Relaxed structures from a DFT study of Be on Al's site next to Ga on Al's site in AlN (P63mc)

They can include metastable forms, forms that only their symmetry keeps from distorting, and reference structures, such as a clean host or a free molecule. Many lattices were held, and may come from another functional. Learned potentials proposed many of the starting structures, and made any amorphous part.

A supercell with the defect (78 Al, 1 Be, 1 Ga and 80 N atoms, charge -1), relaxed in r2SCAN:
160
Lattice="-12.4285 0 0 6.2142 -5.3817 9.9579 -1.5536 13.4542 0" pbc="T T T"
Al -12.424 1.786 0
Al -9.321 1.782 0.002
Al -10.875 4.487 0.002
Al -12.408 7.215 0
Al -9.341 7.215 0.001
Al -6.222 7.181 -0.001
Be -10.875 9.862 0.049
Al -7.812 9.864 0.001
Al -4.661 9.867 0
Al -1.51 9.864 0.001
Al -12.413 12.523 0.015
Al -9.337 12.523 0.014
Al -6.218 12.555 0.001
Al -3.104 12.554 0.001
N -10.882 -0.894 1.914
N -7.761 -0.894 1.914
N -4.659 -0.896 1.903
N -1.556 -0.896 1.903
N -9.321 1.793 1.904
N -6.214 1.792 1.897
N -3.107 1.793 1.895
N -0.001 1.793 1.902
N -10.875 4.48 1.903
N -7.769 4.483 1.897
N -4.661 4.484 1.894
N -1.553 4.483 1.895
N -9.322 7.17 1.904
N -6.215 7.174 1.899
N -3.107 7.174 1.898
N 0 7.17 1.903
N -10.875 9.862 1.871
N -7.765 9.869 1.904
N -4.661 9.866 1.901
N -1.556 9.869 1.904
Al -10.874 0.893 2.492
Al -7.767 0.893 2.492
Al -4.661 0.898 2.491
Al -1.555 0.897 2.491
Al -9.321 3.587 2.492
Al -6.216 3.587 2.484
Al -3.105 3.588 2.484
Al -0.001 3.588 2.491
Al -10.875 6.281 2.487
Al -7.772 6.28 2.486
Al -4.661 6.279 2.486
Al -1.549 6.28 2.485
Al -9.345 8.982 2.455
Al -6.219 8.971 2.485
Al -3.103 8.971 2.485
Al 0.023 8.981 2.455
Al -10.875 11.631 2.454
Al -7.768 11.657 2.491
Al -4.661 11.659 2.491
Al -1.553 11.657 2.492
N -9.321 -1.793 4.38
N -6.211 -1.793 4.393
N -3.107 -1.794 4.392
N -0.003 -1.793 4.394
N -7.766 0.901 4.394
N -4.66 0.9 4.392
N -1.555 0.899 4.392
N 1.553 0.901 4.394
N -9.32 3.589 4.393
N -6.216 3.586 4.377
N -3.105 3.586 4.377
N -0.002 3.588 4.393
N -7.767 6.274 4.386
N -4.661 6.277 4.383
N -1.554 6.274 4.386
N 1.553 6.275 4.39
N -9.32 8.968 4.38
N -6.213 8.969 4.386
N -3.109 8.969 4.386
N -0.002 8.968 4.38
Al -7.771 -0.898 4.972
Al -4.661 -0.895 4.982
Al -1.555 -0.896 4.982
Al 1.557 -0.899 4.971
Al -9.32 1.795 4.983
Al -6.213 1.8 4.989
Al -3.108 1.8 4.989
Al -0.002 1.795 4.984
Al -7.761 4.483 4.987
Al -4.661 4.48 4.971
Al -1.56 4.483 4.987
Al 1.553 4.485 4.983
Al -9.32 7.177 4.971
Al -6.213 7.172 4.977
Al -3.108 7.172 4.977
Al -0.001 7.177 4.971
Al -7.77 9.862 4.972
Al -4.661 9.863 4.98
Al -1.551 9.862 4.972
Al 1.554 9.865 4.96
N -4.66 4.434 6.844
N -6.215 -3.586 6.877
N -3.107 -3.59 6.881
N 0 -3.586 6.877
N 3.107 -3.588 6.871
N -7.768 -0.895 6.877
N -4.66 -0.897 6.881
N -1.555 -0.895 6.882
N 1.554 -0.895 6.876
N -6.213 1.796 6.885
N -3.107 1.796 6.885
N -0.002 1.794 6.882
N 3.108 1.795 6.882
N -7.76 4.482 6.885
N -1.562 4.482 6.885
N 1.553 4.481 6.883
N -9.325 7.174 6.875
N -6.248 7.191 6.866
N -3.073 7.191 6.866
N 0.003 7.174 6.874
Al -6.215 -1.794 7.466
Al -3.108 -1.796 7.471
Al 0 -1.793 7.466
Al 3.108 -1.794 7.462
Al -7.762 0.901 7.474
Al -4.66 0.901 7.477
Al -1.56 0.902 7.477
Al 1.554 0.899 7.469
Al -6.196 3.592 7.521
Al -3.126 3.593 7.521
Al -0.008 3.59 7.477
Al 3.115 3.59 7.477
Ga -4.661 6.246 7.535
Al -7.773 6.276 7.475
Al -1.549 6.276 7.475
Al 1.553 6.278 7.468
Al -6.217 8.967 7.475
Al -3.105 8.967 7.474
Al 0.001 8.968 7.462
Al 3.107 8.968 7.463
N -4.659 -4.499 9.374
N -1.556 -4.499 9.373
N 1.554 -4.484 9.365
N 4.66 -4.485 9.366
N -6.212 -1.799 9.368
N -3.108 -1.801 9.371
N -0.003 -1.795 9.367
N 3.109 -1.791 9.365
N -4.66 0.891 9.372
N -1.562 0.903 9.374
N 1.553 0.901 9.369
N 4.67 0.904 9.372
N -6.17 3.614 9.398
N -3.152 3.614 9.397
N -0.008 3.594 9.374
N 3.115 3.594 9.374
N -7.771 6.281 9.371
N -1.55 6.281 9.371
N 1.553 6.281 9.369
N -4.661 6.217 9.465
Al -0.005 -3.595 9.955
Al 3.108 -3.588 9.953
Al -1.559 -0.892 9.956
Al 1.553 -0.895 9.954
Al 4.667 -0.89 9.954
Al 3.114 1.799 9.956

A supercell with the defect (79 Al, 1 Be and 80 N atoms, charge -1), relaxed in r2SCAN:
160
Lattice="-12.4285 0 0 6.2142 -5.3817 9.9579 -1.5536 13.4542 0" pbc="T T T"
Al -6.218 1.792 0
Al -3.103 1.791 0
Al -10.875 4.474 0
Al -12.428 7.178 0.001
Al -10.895 9.907 0
Al -1.533 9.907 0
Be -12.429 12.557 0.032
Al -9.365 12.555 -0.001
Al -6.214 12.557 0
Al -3.064 12.554 -0.001
N -10.875 -0.898 1.862
N -7.764 -0.896 1.904
N -4.661 -0.898 1.902
N -1.557 -0.896 1.904
N -9.317 1.795 1.903
N -6.213 1.796 1.902
N -3.109 1.795 1.902
N -0.004 1.794 1.904
N -10.874 4.484 1.902
N -7.767 4.484 1.897
N -4.661 4.485 1.896
N -1.554 4.484 1.901
N -9.322 7.175 1.898
N -6.214 7.175 1.894
N -3.107 7.175 1.897
N 0 7.172 1.902
N -10.875 9.861 1.904
N -7.768 9.865 1.898
N -4.66 9.865 1.898
N -1.553 9.862 1.904
Al -10.874 0.867 2.451
Al -7.77 0.895 2.486
Al -4.661 0.896 2.49
Al -1.551 0.895 2.487
Al -9.321 3.582 2.488
Al -6.215 3.589 2.49
Al -3.108 3.588 2.49
Al 0.001 3.582 2.487
Al -10.874 6.278 2.491
Al -7.768 6.278 2.486
Al -4.66 6.28 2.486
Al -1.554 6.279 2.491
Al -9.324 8.972 2.488
Al -6.214 8.971 2.486
Al -3.104 8.972 2.488
Al 0 8.972 2.487
Al -10.9 11.674 2.452
Al -7.772 11.66 2.487
Al -4.656 11.66 2.487
Al -1.529 11.674 2.451
N -9.321 -1.795 4.378
N -6.212 -1.798 4.391
N -3.109 -1.798 4.391
N -0.001 -1.794 4.378
N -7.765 0.897 4.39
N -4.661 0.897 4.391
N -1.556 0.898 4.391
N 1.554 0.898 4.378
N -9.319 3.591 4.391
N -6.214 3.591 4.391
N -3.11 3.59 4.392
N 0 3.59 4.391
N -7.767 6.279 4.382
N -4.661 6.279 4.382
N -1.556 6.28 4.392
N 1.556 6.28 4.392
N -9.318 8.967 4.391
N -6.214 8.968 4.381
N -3.11 8.967 4.39
N 0 8.967 4.39
Al -7.77 -0.902 4.971
Al -4.661 -0.9 4.98
Al -1.551 -0.901 4.971
Al 1.554 -0.898 4.96
Al -9.324 1.793 4.971
Al -6.215 1.796 4.98
Al -3.108 1.795 4.981
Al 0.004 1.791 4.97
Al -7.767 4.491 4.988
Al -4.663 4.492 4.989
Al -1.555 4.486 4.982
Al 1.555 4.485 4.981
Al -9.315 7.174 4.988
Al -6.214 7.176 4.981
Al -3.113 7.174 4.988
Al 0 7.176 4.983
Al -7.763 9.861 4.986
Al -4.666 9.861 4.986
Al -1.555 9.869 4.971
Al 1.555 9.869 4.971
N -6.208 -3.596 6.884
N -3.113 -3.596 6.884
N -0.001 -3.589 6.875
N 3.108 -3.59 6.875
N -7.765 -0.9 6.876
N -4.661 -0.899 6.88
N -1.556 -0.9 6.876
N 1.554 -0.897 6.871
N -6.213 1.795 6.88
N -3.109 1.797 6.881
N 0 1.794 6.875
N 3.109 1.796 6.876
N -7.764 4.493 6.885
N -4.663 4.493 6.885
N -1.555 4.485 6.881
N 1.555 4.485 6.881
N -9.313 7.172 6.885
N -6.214 7.174 6.861
N -3.115 7.173 6.885
N 0 7.173 6.883
Al -6.212 -1.804 7.473
Al -3.11 -1.804 7.473
Al 0 -1.795 7.462
Al 3.108 -1.796 7.463
Al -7.766 0.895 7.466
Al -4.662 0.895 7.471
Al -1.555 0.896 7.465
Al 1.555 0.897 7.462
Al -6.214 3.593 7.477
Al -3.114 3.595 7.476
Al 0 3.589 7.468
Al 3.115 3.594 7.473
Al -7.743 6.293 7.52
Al -4.685 6.293 7.52
Al -1.561 6.282 7.477
Al 1.561 6.281 7.476
Al -6.214 8.94 7.519
Al -3.111 8.967 7.474
Al 0 8.97 7.467
Al 3.111 8.966 7.474
N -4.661 -4.539 9.396
N -1.55 -4.483 9.37
N 1.553 -4.482 9.368
N 4.657 -4.483 9.37
N -6.213 -1.807 9.373
N -3.109 -1.807 9.371
N 0.001 -1.792 9.365
N 3.106 -1.794 9.365
N -4.662 0.891 9.37
N -1.557 0.897 9.366
N 1.556 0.9 9.364
N 4.662 0.892 9.367
N -6.214 3.583 9.371
N -3.116 3.595 9.373
N 0 3.591 9.368
N 3.117 3.595 9.371
N -7.722 6.305 9.397
N -4.706 6.305 9.397
N -1.562 6.285 9.374
N 1.561 6.284 9.374
Al -6.19 -3.627 9.957
Al -3.132 -3.627 9.957
Al -1.559 -0.904 9.955
Al 1.554 -0.896 9.954
Al 4.665 -0.905 9.957
Al -3.113 1.8 9.956
Al -0.001 1.795 9.953
Al 3.113 1.801 9.955
Al -1.561 4.491 9.957
Al 1.561 4.49 9.956
